We ran PBEsol on GaScP2 [P-4m2] and found that its lattice parameter a is 3.939 Å, its cell length c is 11.68 Å, its density is 3.236 g cm⁻³, its average distance from each atom to its closest neighbor is 2.432 Å and its mean interatomic distance between scandium and its 4 nearest neighbouring atoms is 2.529 Å. We ran PBEsol on Hf$_2$Zr$_2$CN$_3$ [#164] and found that its lattice parameter a is 3.167 Å and its cell length c is 10.88 Å. When Mo4SSe7 [Cm] is calculated with r2SCAN+D3(BJ), the lattice parameter a is 11.39 Å, the b-axis lattice constant is 6.575 Å, the cell length c is 6.729 Å, the density is 6.653 g cm⁻³, the average distance from each atom to its closest neighbor is 2.483 Å and the β (conventional cell) is 106.3 °. We ran r²SCAN on TaW2Mo2 [C2/m] and found that its lattice parameter a is 13.15 Å, its b-axis lattice constant is 4.493 Å, its cell length c is 2.771 Å, its density is 15.18 g cm⁻³, its average distance from each atom to its closest neighbor is 2.734 Å and its β (conventional cell) is 98.20 °. We ran PBE on ordered Si$_{3.5}$Ge$_{2.5}$C [#160] and found that its lattice parameter a is 3.738 Å and its cell length c is 64.60 Å. We ran PBEsol on FeCoB [#46] and found that its lattice parameter a is 4.148 Å, its b-axis lattice constant is 4.976 Å, its cell length c is 4.968 Å, its density is 8.136 g cm⁻³, its average distance from each atom to its closest neighbor is 2.104 Å and its minimum distance between any two atoms is 2.074 Å. We ran PBEsol on Ga$_2$NAs [#160] and found that its lattice parameter a is 3.581 Å and its cell length c is 18.38 Å. When ordered Ge$_{0.5}$Si$_{0.5}$S$_2$ [#82] is calculated with PBE, the lattice parameter a is 5.717 Å and the cell length c is 8.904 Å. When Ti4PdPt3Sn4 [P-43m] is calculated with r²SCAN, the lattice parameter a is 6.189 Å, the density is 9.512 g cm⁻³, the average distance from each atom to its closest neighbor is 2.663 Å and the mean interatomic distance between tin and its 4 nearest neighbouring atoms is 2.680 Å. When WSiC$_2$ [#160] is calculated with PBEsol, the lattice parameter a is 3.087 Å, the cell length c is 16.74 Å, the density is 8.506 g cm⁻³, the average distance from each atom to its closest neighbor is 1.926 Å and the minimum distance between any two atoms is 1.866 Å. We ran PBEsol on BaAg2TiSe4 [I222] and found that its lattice parameter a is 6.612 Å, its b-axis lattice constant is 7.482 Å, its cell length c is 8.375 Å, its density is 5.746 g cm⁻³, its average distance from each atom to its closest neighbor is 2.554 Å and its minimum distance between any two atoms is 2.401 Å. When the N$_{\mathrm{O}}$ defect (next to 2 Mg) in Mg$_2$CdZnS$_2$O$_2$ [#6] (with 12.5% nitrogen) is calculated with r²SCAN, the lattice parameter a is 5.929 Å, the b-axis lattice constant is 3.719 Å, the cell length c is 6.230 Å, the mean distance between the dopant and its 2 nearest neighbours is 2.050 Å and the relative change in volume per atom is 0.545 %.